Calculated properties

Compound	Space group	Functional	Heat of formation [eV atom⁻¹]	experiment
rutile-type O$_{2}$Si	-	r2SCAN0	-2.96	formation enthalpy -874.4 kJ/mol, or -3.0207 eV/atom (stishovite, 298 K)
Mg$_{39}$O$_{40}$Pb	P$\bar{1}$	r²SCAN	-2.91	-
NaCuO2	Cmcm	r2SCAN+U+rVV10	-1.11	-
Ti5V7Ge8C8	P-3m1	r²SCAN	-0.55	-